DFT results

r2SCAN+D4 run on CsK2AsO4 (I-42m, #121) finished: formation energy per atom = -1.87 eV per atom